{"compound": "sodium orthoniobate", "space_group": "Pmn2₁", "method": "r2SCAN+U+rVV10", "E_form [eV per atom]": -2.4}